{"formula": "gadolinium bromotungstate", "sg": "P-1, triclinic", "case": "300 K", "xc": "r²SCAN", "four phonon percent of heat carrying phonons scattering": 15, "tunnelling percent of conductivity": 29}
{"formula": "Ga2Al2As2O9", "sg": "Pbam, orthorhombic", "case": "300 K", "xc": "r²SCAN", "four phonon percent of heat carrying phonons scattering": 14, "tunnelling percent of conductivity": 7}
{"formula": "KBOC", "sg": "R3m, rhombohedral", "case": "600 K", "xc": "r²SCAN", "four phonon percent of heat carrying phonons scattering": 29}
{"formula": "CuS2O7", "sg": "P-1", "case": "at 300 K", "xc": "r²SCAN", "four phonon percent of heat carrying phonons scattering": 11, "tunnelling percent of conductivity": 13}
{"formula": "CrVMoO7", "sg": "P-1", "case": "at 600 K", "xc": "r²SCAN+U", "four phonon percent of heat carrying phonons scattering": 18, "tunnelling percent of conductivity": 31}
{"formula": "Rb2SnSbH", "sg": "P21/m, monoclinic", "case": "300 K", "xc": "r²SCAN+rVV10", "four phonon percent of heat carrying phonons scattering": 18}
{"formula": "TcO3F", "sg": "P21/c", "case": "at 300 K", "xc": "r²SCAN+rVV10", "four phonon percent of heat carrying phonons scattering": 14, "tunnelling percent of conductivity": 11}
{"formula": "Ba2CaB6O12", "sg": "R-3c", "case": "at 300 K", "xc": "r²SCAN", "four phonon percent of heat carrying phonons scattering": 6, "tunnelling percent of conductivity": 11}
{"formula": "talc (Mg3Si4O10(OH)2)", "sg": "P-1, triclinic", "case": "300 K", "xc": "r²SCAN+rVV10", "four phonon percent of heat carrying phonons scattering": 4, "tunnelling percent of conductivity": 3}
{"formula": "BaSnV2O8", "sg": "P-3, trigonal", "case": "300 K", "xc": "r²SCAN", "four phonon percent of heat carrying phonons scattering": 23}
{"formula": "Cu2WO4", "sg": "P-1", "case": "at 300 K", "xc": "r²SCAN", "four phonon percent of heat carrying phonons scattering": 13}
{"formula": "ZrTa(PO4)3", "sg": "R3c, rhombohedral", "case": "300 K", "xc": "r²SCAN", "four phonon percent of heat carrying phonons scattering": 17, "tunnelling percent of conductivity": 39}
{"formula": "Ce3Au3Bi4", "sg": "I-43d, cubic", "case": "600 K", "xc": "r²SCAN+rVV10", "four phonon percent of heat carrying phonons scattering": 10, "tunnelling percent of conductivity": 18}
{"formula": "eveite Mn2(AsO4)(OH)", "case": "300 K", "xc": "r²SCAN+U", "four phonon percent of heat carrying phonons scattering": 13, "tunnelling percent of conductivity": 16}
{"formula": "gallium arsenate", "sg": "C2221, orthorhombic", "case": "600 K", "xc": "r²SCAN", "four phonon percent of heat carrying phonons scattering": 12, "tunnelling percent of conductivity": 12}
{"formula": "tribarium silicate", "sg": "I4/mcm, tetragonal", "case": "300 K", "xc": "r²SCAN", "four phonon percent of heat carrying phonons scattering": 19, "tunnelling percent of conductivity": 25}
{"formula": "Y(SeO4)F", "sg": "C2/m, monoclinic", "case": "300 K", "xc": "r²SCAN", "four phonon percent of heat carrying phonons scattering": 19, "tunnelling percent of conductivity": 11}
{"formula": "RbZn(HSeO3)2Cl", "sg": "P2/c, monoclinic", "case": "300 K", "xc": "r²SCAN", "four phonon percent of heat carrying phonons scattering": 9, "tunnelling percent of conductivity": 21}
{"formula": "potassium cyanamide", "sg": "C2/m, monoclinic", "case": "300 K", "xc": "r²SCAN", "four phonon percent of heat carrying phonons scattering": 13, "tunnelling percent of conductivity": 6}
{"formula": "cadmium hexacyanoosmate(II)", "sg": "P-31m, trigonal", "case": "300 K", "xc": "r²SCAN", "four phonon percent of heat carrying phonons scattering": 15, "tunnelling percent of conductivity": 8}
{"formula": "CaH4C4O6", "sg": "C2221", "case": "at 300 K", "xc": "r²SCAN", "four phonon percent of heat carrying phonons scattering": 10, "tunnelling percent of conductivity": 18}
{"formula": "azurite (Cu3(CO3)2(OH)2)", "case": "300 K", "xc": "r²SCAN", "four phonon percent of heat carrying phonons scattering": 8, "tunnelling percent of conductivity": 6}
{"formula": "Ni(VO)2(PO4)2·4H2O", "sg": "I4/m, tetragonal", "case": "300 K", "xc": "r²SCAN+U", "four phonon percent of heat carrying phonons scattering": 10, "tunnelling percent of conductivity": 8}
{"formula": "CaFeTi(PO4)3", "sg": "R3c, rhombohedral", "case": "300 K", "xc": "r²SCAN+U", "four phonon percent of heat carrying phonons scattering": 16, "tunnelling percent of conductivity": 35}
{"formula": "Ba2RuH6", "sg": "Fm-3m, cubic", "case": "300 K", "xc": "r²SCAN", "four phonon percent of heat carrying phonons scattering": 26, "tunnelling percent of conductivity": 3}
{"formula": "CuVO4", "sg": "Imma, orthorhombic", "case": "600 K", "xc": "r²SCAN+rVV10", "four phonon percent of heat carrying phonons scattering": 26, "tunnelling percent of conductivity": 20}
{"formula": "calcite CaCO3", "sg": "R-3c", "case": "at 300 K", "xc": "r²SCAN", "four phonon percent of heat carrying phonons scattering": 17, "tunnelling percent of conductivity": 12}
{"formula": "hafnium carbodiimide", "sg": "Pbcn, orthorhombic", "case": "300 K", "xc": "r²SCAN", "four phonon percent of heat carrying phonons scattering": 7, "tunnelling percent of conductivity": 13}
{"formula": "InAsO4·H2O", "sg": "P-1, triclinic", "case": "300 K", "xc": "r²SCAN", "four phonon percent of heat carrying phonons scattering": 8, "tunnelling percent of conductivity": 6}
{"formula": "Ta3Sb(PO4)6", "sg": "R3", "case": "at 300 K", "xc": "r²SCAN", "four phonon percent of heat carrying phonons scattering": 11, "tunnelling percent of conductivity": 43}
{"formula": "NaYRuH6", "sg": "F-43m, cubic", "case": "300 K", "xc": "r²SCAN", "four phonon percent of heat carrying phonons scattering": 29, "tunnelling percent of conductivity": 1}
{"formula": "CaNi3(CO3)4", "sg": "R32, rhombohedral", "case": "300 K", "xc": "r²SCAN+U", "four phonon percent of heat carrying phonons scattering": 27, "tunnelling percent of conductivity": 17}